Calculations on interstitial B near the Si4O5N2/Si(001) interface (0.5 Å into the amorphous Si4O5N2 from interface 2, bonded to 1 O + 2 Si at charge +1, bonded to 1 N + 1 O + 1 Si at charge -1) with DFT-HSE06 (remark: one site in one model; one charge is only metastable; its depth differs with its charge; this method missed its lab check; includes rebonding) yield a vertical transition level relative to the Si valence band maximum, q = 0 → +1 of 0.32 eV, a Franck-Condon shift in the final state of the 0 → +1 charge transition of 0.94 eV and a ΔQ between the relaxed geometries of charge states +1 and 0 of 12.8 amu^½ Å.